According to r2SCAN+rVV10, a surface Cu atom (bonded to 9 Cu, and to S of the adsorbate; level with the adsorbate-free surface's top heavy atom; one of 2 alike) beside reacted SOCl2 (split into OS (on Cu) and 2 × Cl (on Cu)) on bare Cu(111) surface (at a coverage of 1.14/nm²) (remark: other products may be lower) has a shortest Cu–Cu bond length of 2.47 Å, a d_max(Cu–Cu) of 2.66 Å and a Cu(surface)-S(adsorbate) bond distance of 2.23 Å.